monoclinic HfZrO4 [Pc, no. 7], neutral O vacancy defect (site 1 of 4), 24-atom cell, chemical potentials of the pure elements / DFT (PBE) / formation energy: 6.14 eV
(110)-oriented tetragonal ZnCdO2 surface [P4/mmm, no. 123], 9.2 Å thin film / MACE-MPA-0 (machine-learned potential) / γ_surf: 0.37 J m-2